Relaxed structures from a DFT study of interstitial F near the interface of amorphous Al2O3 on amorphous InGaZnO4

They can include metastable forms and reference structures, such as a clean host or a free molecule. Learned potentials proposed many of the starting structures, and made any amorphous part.

A periodic cell (Al52FGa20In20O158Zn20, charge -1), relaxed in r2SCAN:
271
Lattice="11 0 0 0 11 0 0 0 25.6374" pbc="T T T"
O 7.572 9.479 0.245
O 0.275 9.899 0.218
Ga 8.283 3.731 0.284
In 2.563 3.95 0.489
Zn 6.859 0.24 0.603
Zn 3.586 0.527 0.687
O 5.715 7.176 0.661
O 8.964 5.312 1.046
Ga 5.688 5.291 1.086
In 10.944 6.122 1.145
In 3.585 7.518 1.08
O 1.386 7.697 1.117
In 9.411 9.084 1.089
O 5.843 3.229 1.168
O 3.831 5.392 1.313
O 3.075 2.207 1.616
O 9.051 2.65 1.589
Zn 10.96 2.867 1.617
O 3.354 9.763 1.56
O 0.398 0.948 1.715
Zn 1.482 9.634 1.808
O 5.654 0.311 2.172
O 0.904 4.446 2.174
O 9.684 7.497 2.536
Ga 5.815 2.085 2.552
O 8.858 10.503 2.609
O 6.42 5.558 2.868
Zn 8.461 5.767 2.906
Ga 10.436 0.29 3.124
O 4.385 7.717 3.088
Ga 2.898 2.01 3.413
In 4.386 9.902 3.418
Zn 8.849 2.829 3.505
O 0.468 9.701 3.492
O 1.143 6.699 3.692
O 7.162 1.973 3.812
O 4.639 2.679 3.882
Zn 5.044 4.695 4.011
Ga 1.359 4.847 3.954
Ga 10.807 7.94 3.95
O 2.968 0.332 4.099
O 9.308 4.534 4.222
O 1.686 2.976 4.348
Zn 2.962 7.111 4.28
In 6.125 7.369 4.289
O 10.087 1.488 4.448
O 6.173 9.453 4.385
In 7.623 10.932 4.378
O 3.237 5.171 4.545
O 7.995 6.949 5.047
Zn 1.687 10.153 5.002
O 3.071 8.83 5.127
Ga 5.766 2.38 5.499
O 6.229 4.187 5.535
Zn 0.111 2.783 5.604
O 10.75 8.082 5.746
O 8.933 10.153 5.816
O 0.826 4.825 5.852
In 8.301 5.02 5.95
O 6.716 0.933 6.068
O 5.137 6.802 6.096
In 2.791 3.972 6.301
O 4.164 2.274 6.538
Zn 0.368 6.48 6.697
In 8.793 8.225 6.687
O 1.003 10.679 6.748
In 4.004 8.303 6.922
In 9.96 0.407 7.098
Zn 2.792 0.868 7.078
O 1.504 2.454 7.116
O 9.749 2.533 7.107
O 4.223 10.405 7.334
Zn 5.66 5.367 7.387
O 9.491 6.257 7.371
O 1.872 7.579 7.576
O 7.484 4.472 7.799
O 7.048 8.787 7.777
Ga 0.946 9.17 7.843
In 6.437 10.836 7.784
O 3.978 4.481 7.946
O 8.415 0.392 8.545
Ga 4.403 2.72 8.489
O 10.222 8.943 8.469
O 6.075 1.94 8.627
In 8.077 2.598 8.552
In 0.276 3.053 8.713
Zn 8.583 5.585 9.024
O 4.254 8.321 9.021
O 3.311 1.207 9.113
Ga 3.918 10.219 9.241
O 10.927 1.016 9.298
O 5.959 6.05 9.29
O 2.014 9.734 9.331
O 9.533 3.887 9.618
Zn 2.367 7.611 9.562
In 6.355 8.114 9.621
O 5.684 10.489 9.84
Zn 1.621 0.498 10.027
O 1.672 3.88 9.976
Ga 10.053 8.011 10.104
O 8.413 7.123 10.221
O 4.567 3.394 10.352
Ga 4.784 5.257 10.436
O 0.577 7.036 10.401
In 9.375 0.297 10.537
Zn 6.026 1.411 10.558
O 7.961 1.864 10.704
O 3.266 6.407 10.77
Ga 2.894 2.969 11.101
O 9.903 9.441 11.343
In 1.379 5.414 11.501
O 2.078 1.424 11.627
In 9.223 3.241 11.667
O 5.992 8.386 11.692
O 3.476 9.372 11.829
Ga 4.321 7.532 11.997
O 5.418 5.897 12.104
Zn 7.437 6.527 12.06
O 5.266 1.104 12.27
O 10.91 4.189 12.339
Zn 5.28 10.166 12.33
O 10.116 1.253 12.424
O 2.862 4.2 12.44
O 7.987 4.69 12.415
Ga 0.905 1.31 13.017
Ga 9.921 8.899 13.143
O 8.318 7.903 13.222
Ga 2.347 9.117 13.296
Zn 4.279 4.902 13.483
O 3.322 7.41 13.528
O 0.62 8.158 13.488
Ga 5.923 1.966 13.701
O 7.804 2.243 13.846
O 1.405 10.74 13.822
O 5.78 3.765 13.958
Al 7.584 4.091 14.02
F 10.02 6.094 13.958
Al 0.04 4.19 14.099
O 6.318 10.191 14.137
O 0.757 2.564 14.328
O 1.318 5.376 14.367
Ga 7.162 8.584 14.442
O 9.534 9.954 14.605
In 9.232 1.034 14.812
Al 0.652 6.975 14.849
O 9.393 4.044 14.957
O 7.382 5.604 15.014
O 3.135 9.359 15.066
O 4.099 5.755 15.324
O 5.707 7.65 15.331
O 5.249 1.468 15.386
Al 3.687 7.623 15.353
Al 9.075 5.898 15.58
Al 1.87 10.477 15.569
Al 6.117 10.968 15.733
O 2.96 3.426 15.787
Al 2.394 5.142 15.911
Al 5.792 5.803 15.892
O 10.22 7.282 15.942
O 2.023 7.046 15.982
Al 1.294 2.526 16.101
O 7.762 0.371 16.248
O 7.981 8.572 16.175
O 2.182 1.019 16.258
Al 9.764 8.996 16.27
O 10.402 1.825 16.404
Al 4.515 2.828 16.377
O 0.448 9.725 16.357
O 0.511 4.176 16.474
O 5.692 4.148 16.735
Al 9.726 3.482 16.793
O 5.488 9.806 16.866
Al 6.453 8.222 17.03
O 8.878 5.115 17.203
O 7.974 2.828 17.283
O 4.014 7.737 17.324
O 6.568 6.403 17.457
Al 7.213 4.393 17.621
O 2.515 5.221 17.743
O 2.691 10.224 17.737
Al 7.847 1.177 17.814
O 4.251 1.984 17.903
Al 4.148 9.372 17.891
Al 2.621 1.08 18.119
O 1.452 2.49 18.1
Al 0.965 9.614 18.051
Al 2.658 6.909 18.173
Al 1.086 4.318 18.412
O 10.048 9.092 18.395
O 10.2 3.435 18.6
O 1.307 7.989 18.564
O 6.435 0.553 18.67
O 9.267 0.82 18.794
Al 10.845 1.776 18.813
O 0.06 5.732 18.827
O 6.765 8.527 18.767
O 0.751 0.148 18.908
Al 9.413 5.036 19.217
Al 7.183 6.788 19.175
Al 10.648 7.416 19.213
O 7.423 4.758 19.35
O 8.913 6.832 19.371
Al 5.077 1.549 19.458
Al 9.452 10.277 19.633
O 4.534 9.379 19.654
O 3.405 6.775 19.841
Al 6.356 9.993 19.82
O 3.317 0.911 19.865
O 1.835 4.234 20.227
O 5.952 2.825 20.438
O 5.913 6.413 20.376
O 7.974 10.192 20.526
O 0.417 1.869 20.55
Al 4.786 7.772 20.709
Al 0.935 0.145 20.767
Al 6.112 4.644 20.781
O 5.533 0.388 20.895
O 9.741 4.711 20.948
Al 2.9 5.479 20.92
O 2.071 9.751 20.862
Al 3.737 10.51 20.939
O 0.073 7.478 20.95
O 10.413 10.293 21.084
Al 1.309 3.045 21.425
O 6.153 8.808 21.474
O 4.317 4.59 21.583
Al 1.645 8.14 21.736
Al 6.562 1.687 21.803
Al 0.026 5.788 21.781
O 3.585 8.184 22.004
O 1.8 6.259 22.075
Al 7.566 9.616 22.142
O 8.237 2.337 22.227
O 7.162 4.859 22.294
Al 8.838 4.184 22.378
O 2.669 2.442 22.474
O 0.977 0.382 22.582
O 0.454 3.993 22.613
O 3.836 10.918 22.749
Al 4.1 3.404 22.889
Al 10.574 10.187 22.885
O 6.97 0.111 23.011
O 9.022 9.063 23.009
O 5.589 2.458 23.097
O 9.784 5.94 23.093
Al 2.446 0.85 23.313
O 0.724 8.782 23.263
O 5.006 6.407 23.634
Al 4.133 7.879 23.626
Al 6.566 5.752 23.71
Al 5.324 10.805 23.707
Al 8.675 1.699 23.844
Al 9.269 7.45 23.776
O 9.961 0.507 24.183
O 9.3 3.529 24.169
O 7.568 7.154 24.199
O 5.352 9.108 24.25
Al 0.089 3.93 24.299
O 4.03 3.498 24.663
O 2.821 8.035 24.759
O 2.154 0.545 24.982
Al 5.691 2.671 24.988
Al 1.036 8.366 25.004
O 5.165 0.833 25.15
O 6.681 4.591 25.083
O 7.477 1.954 25.153
O 0.988 5.136 25.199
O 10.242 7.658 25.249
Al 6.559 8.218 25.208
O 0.55 2.566 25.319
Al 0.434 0.733 25.485

A periodic cell (Al52FGa20In20O158Zn20, charge -1), relaxed in r2SCAN:
271
Lattice="11 0 0 0 11 0 0 0 25.6374" pbc="T T T"
O 0.276 9.907 0.241
Ga 8.289 3.728 0.295
O 7.573 9.471 0.257
In 2.567 3.96 0.476
Zn 6.874 0.237 0.615
Zn 3.542 0.54 0.661
O 5.726 7.186 0.681
Ga 5.699 5.3 1.087
O 8.969 5.309 1.071
In 10.944 6.13 1.129
In 3.594 7.517 1.077
O 1.393 7.701 1.123
In 9.414 9.081 1.089
O 5.845 3.227 1.18
O 3.841 5.391 1.315
O 3.086 2.212 1.614
O 9.062 2.658 1.623
Zn 10.973 2.891 1.625
O 3.367 9.795 1.575
O 0.397 0.967 1.74
Zn 1.49 9.629 1.812
O 0.918 4.478 2.174
O 5.8 0.286 2.289
Ga 5.851 2.094 2.568
O 9.689 7.502 2.557
O 8.866 10.519 2.597
O 6.438 5.554 2.88
Zn 8.487 5.757 2.935
Ga 10.438 0.292 3.14
O 4.381 7.711 3.089
Ga 2.913 2.028 3.411
In 4.382 9.896 3.435
Zn 8.884 2.833 3.536
O 0.475 9.706 3.498
O 1.157 6.725 3.729
O 7.189 2.025 3.847
O 4.658 2.684 3.89
Ga 1.401 4.876 3.948
Zn 5.072 4.684 4.019
Ga 10.807 7.954 3.971
O 2.995 0.361 4.122
O 1.694 3.007 4.323
O 9.355 4.528 4.265
Zn 2.974 7.132 4.3
In 6.122 7.339 4.303
In 7.532 10.913 4.283
O 6.133 9.408 4.442
O 10.123 1.443 4.536
O 3.273 5.188 4.561
Zn 1.703 10.177 4.989
O 7.989 6.923 5.087
O 3.088 8.857 5.136
Ga 5.79 2.389 5.51
Zn 0.139 2.882 5.584
O 6.255 4.196 5.566
O 8.845 10.111 5.733
O 10.74 8.108 5.772
O 0.881 4.864 5.87
O 6.687 0.898 6.035
In 8.326 5 5.993
O 5.145 6.825 6.14
In 2.835 4.012 6.333
O 4.189 2.304 6.562
Zn 0.39 6.511 6.711
In 8.774 8.228 6.708
O 0.964 10.721 6.697
In 9.901 0.498 6.83
In 4.001 8.323 6.946
Zn 2.806 0.897 7.05
O 1.53 2.47 7.08
O 9.733 2.633 7.059
O 4.255 10.431 7.329
Zn 5.698 5.426 7.435
O 9.517 6.261 7.399
O 1.887 7.641 7.563
Ga 0.903 9.215 7.793
In 6.492 10.82 7.774
O 7.488 4.502 7.864
O 7.099 8.779 7.914
O 4.034 4.502 7.983
O 8.468 0.44 8.419
Ga 4.45 2.73 8.508
O 10.195 8.994 8.47
In 8.095 2.62 8.585
O 6.095 1.905 8.654
In 0.263 3.008 8.666
O 3.355 1.219 9.148
Zn 8.652 5.581 9.057
O 4.282 8.369 9.071
O 10.957 1.006 9.225
Ga 3.955 10.28 9.212
O 2.031 9.778 9.256
O 5.975 6.123 9.35
Zn 2.403 7.764 9.585
O 9.598 3.888 9.675
In 6.352 8.154 9.787
O 1.785 3.724 9.881
O 5.731 10.438 9.895
Zn 1.607 0.496 10
Ga 10.051 8.093 10.102
O 0.574 7.109 10.245
O 8.472 7.107 10.303
In 9.411 0.272 10.422
O 4.582 3.415 10.383
Ga 4.793 5.267 10.434
Zn 6.108 1.355 10.608
O 8.008 1.84 10.647
O 3.19 6.356 10.702
Ga 2.973 2.817 11.099
In 1.32 5.384 11.061
O 9.897 9.466 11.382
O 2.101 1.31 11.639
In 9.3 3.125 11.79
O 3.299 9.236 11.842
O 5.871 8.438 11.992
O 5.254 5.853 12.138
Ga 4.203 7.448 12.064
O 5.02 1.192 12.178
O 0.045 4.246 12.209
Zn 8.087 6.381 12.171
O 10.201 1.229 12.257
Zn 4.91 10.274 12.371
O 2.726 4.005 12.53
O 8.042 4.572 12.462
Ga 0.889 1.095 13
O 8.331 7.937 13.246
Ga 9.892 9.011 13.253
Ga 2.199 8.936 13.367
O 7.679 2.035 13.533
Al 1.188 3.946 13.499
Zn 4.247 4.856 13.531
Ga 5.838 1.94 13.628
O 3.208 7.302 13.571
O 0.475 8.027 13.551
Ga 6.668 8.464 13.838
O 1.359 10.589 13.849
O 5.777 3.734 13.978
O 6.182 10.223 14.042
Al 7.619 3.986 14.112
O 0.888 2.424 14.266
O 1.421 5.356 14.394
F 9.867 5.956 14.384
O 9.54 10.098 14.68
In 9.134 1.241 14.925
Al 0.52 6.798 14.943
O 9.089 3.412 15.018
O 7.37 5.586 15
O 3.114 9.286 15.062
O 5.663 7.632 15.209
O 5.226 1.438 15.345
O 4.079 5.717 15.36
Al 3.62 7.553 15.398
Al 1.914 10.454 15.615
O 2.965 3.41 15.749
Al 6.112 10.943 15.668
Al 8.8 6.447 15.831
Al 5.783 5.74 15.855
Al 2.357 5.104 16.006
Al 1.288 2.505 16.14
O 1.974 6.976 16.053
O 10.342 7.388 16.139
O 2.235 1.018 16.249
O 8.11 8.234 16.157
O 7.73 0.336 16.273
Al 9.8 9.073 16.303
Al 4.516 2.792 16.363
O 0.476 9.79 16.397
O 0.572 4.195 16.507
O 10.524 1.82 16.569
Al 9.765 3.548 16.714
O 5.703 4.103 16.717
O 5.517 9.757 16.789
Al 6.507 8.21 16.916
O 8.854 5.139 17.131
O 4 7.715 17.309
O 7.968 2.786 17.402
O 6.532 6.405 17.398
Al 7.225 4.344 17.601
O 2.744 10.21 17.72
O 2.555 5.187 17.814
Al 7.813 1.141 17.857
O 4.274 1.964 17.901
Al 4.201 9.342 17.873
Al 2.635 1.069 18.129
O 1.513 2.503 18.115
Al 1.001 9.621 18.068
Al 2.636 6.9 18.168
Al 1.077 4.307 18.431
O 10.059 9.121 18.412
O 10.215 3.475 18.574
O 1.319 8.006 18.6
O 6.402 0.496 18.688
Al 10.833 1.773 18.67
O 6.753 8.53 18.7
O 9.26 0.792 18.793
O 0.073 5.751 18.841
O 0.805 0.169 18.883
Al 7.16 6.787 19.124
Al 9.418 5.046 19.19
Al 10.64 7.435 19.188
O 7.404 4.783 19.32
O 8.899 6.841 19.309
Al 5.077 1.535 19.468
Al 9.444 10.273 19.645
O 4.538 9.368 19.654
Al 6.355 9.961 19.818
O 3.335 0.908 19.878
O 3.391 6.784 19.855
O 1.81 4.242 20.255
O 5.956 2.821 20.444
O 5.908 6.421 20.356
O 0.387 1.881 20.492
O 7.967 10.169 20.534
Al 0.923 0.177 20.739
Al 4.77 7.764 20.703
Al 6.116 4.652 20.761
O 5.539 0.379 20.923
O 9.711 4.741 20.934
Al 2.887 5.479 20.923
O 0.045 7.497 20.947
O 2.063 9.773 20.872
Al 3.739 10.505 20.947
O 10.416 10.301 21.081
Al 1.267 3.031 21.41
O 6.15 8.793 21.479
O 4.318 4.598 21.589
Al 1.629 8.151 21.718
Al 6.561 1.687 21.805
Al 0.009 5.802 21.752
O 3.577 8.199 22.007
O 1.779 6.269 22.074
O 8.234 2.341 22.239
Al 7.556 9.611 22.151
O 7.157 4.858 22.294
Al 8.844 4.188 22.373
O 2.65 2.457 22.475
O 0.954 0.42 22.566
O 0.397 3.967 22.604
O 3.828 10.928 22.769
Al 4.096 3.397 22.879
Al 10.575 10.201 22.873
O 6.982 0.112 23.036
O 9.023 9.071 23.015
O 5.579 2.435 23.112
O 9.788 5.941 23.096
Al 2.428 0.862 23.298
O 0.726 8.804 23.267
Al 4.134 7.9 23.624
Al 6.566 5.753 23.708
O 5.011 6.429 23.662
Al 5.324 10.825 23.718
Al 9.273 7.455 23.769
Al 8.663 1.695 23.851
O 9.958 0.513 24.202
O 9.286 3.532 24.194
O 7.574 7.152 24.204
Al 0.077 3.934 24.296
O 5.356 9.122 24.257
O 4.032 3.495 24.662
O 2.828 8.057 24.77
O 2.127 0.552 24.97
Al 5.689 2.672 24.999
Al 1.041 8.383 25.001
O 6.679 4.596 25.095
O 5.169 0.826 25.196
O 7.478 1.954 25.175
O 0.989 5.139 25.189
Al 6.558 8.216 25.205
O 0.544 2.579 25.337
O 10.248 7.663 25.25
Al 0.415 0.744 25.492

A periodic cell (Al52FGa20In20O158Zn20, charge +1), relaxed in HSE06:
271
Lattice="11 0 0 0 11 0 0 0 25.6374" pbc="T T T"
O 7.573 9.46 0.219
O 0.246 9.898 0.221
Ga 8.294 3.745 0.3
In 2.583 3.962 0.486
O 5.69 7.187 0.619
Zn 6.903 0.221 0.654
Zn 3.521 0.555 0.663
In 9.399 9.065 1.05
Ga 5.686 5.311 1.065
O 8.983 5.321 1.06
In 10.954 6.127 1.135
In 3.576 7.524 1.055
O 1.386 7.706 1.105
O 5.84 3.221 1.169
O 3.835 5.403 1.285
O 3.051 2.22 1.629
O 9.078 2.683 1.612
Zn 10.992 2.885 1.612
O 3.334 9.812 1.574
O 0.378 0.951 1.715
Zn 1.455 9.643 1.806
O 0.922 4.478 2.18
O 5.815 0.287 2.33
O 9.662 7.525 2.517
O 8.799 10.552 2.492
Ga 5.819 2.11 2.567
O 6.398 5.578 2.848
Zn 8.456 5.789 2.912
Ga 10.364 0.292 3.076
O 4.327 7.712 3.054
Ga 2.864 2.046 3.431
In 4.286 9.895 3.444
Zn 8.856 2.867 3.518
O 0.411 9.728 3.477
O 1.085 6.73 3.705
O 7.17 2.054 3.816
O 4.619 2.686 3.878
Ga 10.756 7.979 3.941
Zn 5.024 4.691 3.985
Ga 1.377 4.889 3.958
O 2.931 0.376 4.121
In 7.383 10.915 4.141
Zn 2.905 7.137 4.239
O 9.317 4.558 4.258
In 6.043 7.344 4.271
O 1.661 3.028 4.364
O 6.023 9.403 4.439
O 10.123 1.463 4.478
O 3.239 5.206 4.563
O 7.915 6.93 5.018
Zn 1.625 10.206 4.996
O 2.999 8.865 5.076
Ga 5.728 2.427 5.505
O 6.202 4.226 5.529
O 8.735 10.087 5.53
Zn 0.156 2.992 5.668
O 10.639 8.148 5.735
O 0.888 4.942 5.885
In 8.265 5.035 5.948
O 6.625 0.921 5.969
O 5.112 6.863 6.13
In 2.82 4.081 6.378
In 9.783 0.567 6.463
O 4.162 2.366 6.583
In 8.675 8.239 6.576
Zn 0.327 6.588 6.698
O 0.854 10.8 6.69
In 3.934 8.362 6.862
O 9.763 2.636 7.042
Zn 2.769 0.987 7.071
O 1.52 2.581 7.196
O 4.223 10.453 7.25
Zn 5.662 5.438 7.418
O 9.441 6.325 7.371
O 1.8 7.781 7.526
In 6.433 10.825 7.675
O 7.466 4.471 7.787
O 7.146 8.835 7.898
Ga 0.875 9.367 7.873
O 4.019 4.528 8.02
O 8.471 0.478 8.143
In 8.076 2.581 8.497
Ga 4.423 2.757 8.568
O 10.189 9.18 8.636
O 6.089 1.932 8.692
In 0.21 3.015 8.778
Zn 8.606 5.527 9.015
O 4.286 8.383 8.957
O 3.361 1.215 9.099
Ga 3.95 10.29 9.128
O 6.012 6.112 9.348
O 2.057 9.854 9.286
Zn 2.434 7.757 9.485
O 10.987 1.139 9.627
O 9.409 3.739 9.694
In 6.335 8.139 9.71
O 5.722 10.407 9.803
In 9.396 10.931 9.963
Zn 1.715 0.56 10.123
O 1.584 3.885 10.055
Ga 10.111 8.012 10.11
O 8.537 7.054 10.255
O 0.696 7.197 10.258
O 4.474 3.454 10.423
Ga 4.827 5.285 10.46
Zn 6.119 1.242 10.572
O 8.07 1.416 10.629
O 3.294 6.465 10.673
Ga 2.821 3.065 11.219
In 1.435 5.57 11.329
O 9.833 9.42 11.357
O 2.173 1.445 11.744
In 9.094 2.787 11.762
O 10.449 5.343 11.94
O 5.923 8.425 11.946
O 3.411 9.295 11.897
Zn 8.48 6.152 12.047
Ga 4.234 7.459 12.05
O 5.282 5.868 12.169
O 5.237 1.166 12.263
O 7.933 4.391 12.408
Zn 5.049 10.265 12.408
O 10.66 4.024 12.501
O 2.66 4.328 12.541
O 10.154 1.209 12.828
Ga 0.984 1.22 13.107
Ga 9.845 8.962 13.157
O 8.419 7.723 13.259
Ga 2.3 9.053 13.354
Zn 4.258 4.833 13.476
O 3.184 7.284 13.547
O 0.546 8.193 13.51
Ga 5.895 1.979 13.725
Ga 6.725 8.305 13.724
O 7.747 2.138 13.833
O 1.519 10.688 13.932
F 0.672 5.627 14.018
O 5.788 3.771 14.124
Al 7.671 4.006 14.104
O 6.301 10.073 14.068
O 1.015 2.559 14.317
Al 0.032 4.004 14.324
O 9.53 9.925 14.671
In 9.275 1.03 14.815
O 9.378 3.801 14.934
Al 0.654 7.121 14.914
O 7.457 5.544 15.052
O 3.134 9.19 15.114
O 5.714 7.533 15.198
Al 3.678 7.471 15.35
O 5.301 1.356 15.394
O 4.101 5.65 15.389
Al 1.971 10.383 15.681
Al 6.196 10.842 15.655
Al 5.815 5.61 15.814
O 10.162 7.199 15.771
O 3.075 3.353 15.865
O 2.014 6.766 15.887
Al 1.401 2.491 16.107
O 0.687 4.244 16.101
O 7.815 0.261 16.245
Al 2.498 5.007 16.156
Al 8.558 6.459 16.157
Al 9.777 8.967 16.201
O 2.211 0.96 16.315
O 10.508 1.855 16.438
Al 4.6 2.69 16.424
O 8.119 8.232 16.359
O 0.51 9.547 16.356
Al 9.707 3.483 16.747
O 5.722 4.051 16.812
O 5.51 9.703 16.786
Al 6.448 8.161 16.934
O 8.023 2.749 17.295
O 8.881 5.075 17.25
O 4 7.629 17.326
O 6.668 6.338 17.352
Al 7.233 4.272 17.68
O 2.726 10.124 17.682
Al 7.859 1.084 17.804
O 4.274 1.879 17.941
O 2.523 5.163 17.914
Al 4.195 9.285 17.871
O 1.512 2.544 18.067
Al 0.996 9.54 18.078
Al 2.618 1.017 18.158
Al 2.731 6.848 18.34
O 10.289 3.457 18.523
O 10.142 9.06 18.459
O 1.357 7.911 18.576
O 6.45 0.476 18.663
O 9.314 0.765 18.744
Al 10.875 1.748 18.68
Al 1.131 4.268 18.665
O 6.689 8.446 18.715
O 0.854 0.161 18.819
O 0.085 5.704 18.865
Al 9.427 5.018 19.221
Al 7.177 6.752 19.166
O 8.92 6.812 19.307
Al 10.678 7.391 19.255
O 7.435 4.718 19.368
Al 5.089 1.465 19.492
O 4.528 9.321 19.645
Al 9.466 10.249 19.634
Al 6.356 9.921 19.811
O 3.308 0.842 19.898
O 3.439 6.717 19.959
O 1.843 4.217 20.36
O 5.923 6.357 20.361
O 0.443 1.876 20.45
O 5.96 2.771 20.454
O 7.983 10.123 20.492
Al 0.967 0.158 20.715
Al 6.12 4.594 20.812
Al 4.827 7.734 20.752
O 2.043 9.717 20.835
O 5.548 0.321 20.894
O 9.747 4.692 20.943
O 0.085 7.443 20.979
Al 3.732 10.422 20.966
Al 2.927 5.449 21.064
O 10.438 10.319 21.055
O 6.189 8.757 21.447
Al 1.276 2.968 21.49
O 4.349 4.539 21.64
Al 6.582 1.639 21.819
Al 0.037 5.757 21.81
Al 1.638 8.143 21.764
O 3.599 8.249 22
Al 7.575 9.597 22.133
O 8.243 2.329 22.242
O 1.803 6.266 22.15
O 7.164 4.834 22.311
Al 8.849 4.183 22.395
O 0.98 0.434 22.519
O 2.665 2.431 22.51
O 0.413 3.958 22.631
O 3.841 10.914 22.761
Al 4.123 3.335 22.919
Al 10.585 10.214 22.858
O 6.981 0.089 22.996
O 9.045 9.059 22.977
O 5.587 2.362 23.126
O 9.77 5.924 23.083
Al 2.44 0.826 23.305
O 0.741 8.829 23.259
O 5.021 6.451 23.569
Al 4.141 7.918 23.626
Al 6.563 5.755 23.71
Al 5.336 10.839 23.725
Al 9.273 7.448 23.756
Al 8.684 1.71 23.86
O 9.974 0.513 24.159
O 9.293 3.53 24.192
O 7.572 7.158 24.176
O 5.363 9.13 24.229
Al 0.08 3.912 24.324
O 4.055 3.468 24.68
O 2.823 8.054 24.753
O 2.115 0.516 24.96
Al 5.706 2.638 25.023
Al 1.032 8.386 24.999
O 6.683 4.609 25.1
O 5.18 0.804 25.22
O 7.491 1.946 25.173
O 0.994 5.109 25.208
O 10.259 7.65 25.218
Al 6.554 8.219 25.177
O 0.542 2.549 25.323
Al 0.407 0.728 25.486
